Simulation summary

Calculations on tetragonal As1 In4 P3 in I-42m with LDA yield an electron band mass of 0.03 mₑ. With PBEsol, we obtain for orthorhombic Al1 N4 Sc3 in Imm2 an electron band mass of 0.44 mₑ. With r2SCAN, we obtain for cubic cesium silver antimony chloride (+2.4% biaxial strain in the (111) plane) an electron band mass of 0.37 mₑ. With LDA, we obtain for tetragonal barium peroxide in I4/mmm (at 5 GPa) an electron band mass of 0.52 mₑ.